Simulation summary

## Tl2ScNpS4 (P2/m, No. 10)
hybrid DFT (HSE06) results
calculated E_g: 1.02 eV

## Lu2Te4O11 (C2/c, No. 15)
DFT (r2SCAN) results
m*_DOS (electrons): 6.0 mₑ
effective conduction band density of states (300 K): 3.7e+20 cm⁻³
splitting between the lowest and second-lowest conduction bands: 0.00 eV
hole eff. mass: 2.6 mₑ
hole DOS effective mass: 3.0 mₑ
valence band effective density of states N_v at 300 K: 1.3e+20 cm⁻³

## BaYZn4 (P6/mmm, No. 191)
DFT (r2SCAN) results
V_zz at the Zn nucleus: 6.01 ×10²¹ V/m²
Zn quadrupolar asymmetry parameter η_Q: 0.00
abs(C_Q) for Zn: 17.7 MHz
max. NQR freq. (Zn): 5.32 MHz

## BaAl4O7 (Pnma, No. 62)
DFT (r2SCAN) results
formation energy: -3.29 eV/atom